{"compound": "Sc2SnC", "space_group": "R-3m", "method": "MS-PBEl", "heat of formation [eV atom⁻¹]": -0.74}